{"compound": "tetragonal SrTaIr", "space_group": "P4/nmm, No. 129", "system": "neutral Ir vacancy defect (VIr), 24-atom cell, μ_i = μ_i(pure element)", "method": "DFT-r2SCAN", "formation energy [eV]": 4.5}
{"compound": "Rh2CuAl8", "space_group": "C2/m", "system": "neutral Rh vacancy, 33-atom cell, from the pure elements", "method": "DFT-HSE06", "remark": "doubtful: it includes the strain energy of another functional's geometry", "formation energy [eV]": 4.2}
{"compound": "trigonal NaSnGaF6", "space_group": "P312, No. 149", "system": "neutral F vacancy defect (VF), 27-atom cell, μ_i = μ_i(pure element)", "method": "WC", "remark": "doubtful: it includes the strain energy of another functional's geometry", "formation energy [eV]": 5.3}
{"compound": "Y6Ge2BiTe3", "space_group": "C2/m", "system": "neutral Y vacancy (next to 3 Ge and 3 Te), 36-atom cell, from the pure elements", "method": "optB88-vdW", "remark": "doubtful: it includes the strain energy of another functional's geometry", "formation energy [eV]": 3.9}
{"compound": "rhombohedral HfZr3Se8", "space_group": "R-3m, No. 166", "system": "neutral Li in an interstitial position (Li_i), 24-atom cell, μ_i = μ_i(pure element)", "method": "PET-OMAD-S+D3(BJ) (machine-learned potential)", "formation energy [eV]": -2.0}
{"compound": "triclinic Be2H3BO5", "space_group": "P1, No. 1", "system": "neutral O vacancy defect (VO) (site 2 of 5), 33-atom cell, μ_i = μ_i(pure element)", "method": "rVV10", "formation energy [eV]": 7.1}
{"compound": "Ca2Pt4ZnSn3", "space_group": "P-4m2", "system": "neutral Pt vacancy (site 2 of 3), 30-atom cell, from the pure elements", "method": "AM05", "remark": "doubtful: it includes the strain energy of another functional's geometry", "formation energy [eV]": 0.7}
{"compound": "tetragonal Hf2VPd9", "space_group": "P4/mmm, No. 123", "system": "neutral Pd-on-Hf antisite defect (Pd_Hf), 24-atom cell, μ_i = μ_i(pure element)", "method": "PET-OMat-S (machine-learned potential)", "formation energy [eV]": 2.9}
{"compound": "triclinic TlBi2Cl7", "space_group": "P-1, No. 2", "system": "neutral Cl vacancy defect (VCl) (site 2 of 7), 40-atom cell, μ_i = μ_i(pure element)", "method": "DFT-PBEsol", "formation energy [eV]": 2.6}
{"compound": "tetragonal Ba8Sb5Te", "space_group": "I-4, No. 82", "system": "neutral N in an interstitial position (N_i), 28-atom cell, μ_i = μ_i(pure element)", "method": "MS-B86bl", "remark": "doubtful: it includes the strain energy of another functional's geometry", "formation energy [eV]": 1.4}
{"compound": "Ga2Al2AsSb3", "space_group": "Cm", "system": "neutral As-on-Sb antisite (site 5 of 6), 48-atom cell, from the pure elements", "method": "PET-MAD-S 1.6 (machine-learned potential)", "formation energy [eV]": -0.4}
{"compound": "tetragonal Au5AgSb", "space_group": "P4/mmm, No. 123", "system": "neutral Sb vacancy defect (VSb), 28-atom cell, μ_i = μ_i(pure element)", "method": "DFT-HSE06", "remark": "doubtful: it includes the strain energy of another functional's geometry", "formation energy [eV]": 0.9}
{"compound": "monoclinic LaPd8Cu4", "space_group": "C2/m, No. 12", "system": "neutral Pd vacancy defect (VPd) (14-fold site), 26-atom cell, μ_i = μ_i(pure element)", "method": "PET-OMat-S (machine-learned potential)", "formation energy [eV]": 1.3}
{"compound": "tetragonal Sr2RuGaN", "space_group": "P4/mmm, No. 123", "system": "neutral N-on-Ga antisite defect (NGa), 30-atom cell, μ_i = μ_i(pure element)", "method": "rev-vdW-DF2", "remark": "doubtful: it includes the strain energy of another functional's geometry", "formation energy [eV]": 1.7}
{"compound": "rhombohedral Ba2Pd6SiP", "space_group": "R-3m, No. 166", "system": "neutral Ba vacancy defect (VBa), 30-atom cell, μ_i = μ_i(pure element)", "method": "DFT-HSE06", "remark": "doubtful: it includes the strain energy of another functional's geometry", "formation energy [eV]": 3.4}
{"compound": "rhombohedral MgYSc4Se8", "space_group": "R3m, No. 160", "system": "neutral Se vacancy defect (VSe) (next to 4 Sc), 28-atom cell, μ_i = μ_i(pure element)", "method": "mBEEF", "remark": "doubtful: it includes the strain energy of another functional's geometry", "formation energy [eV]": 4.5}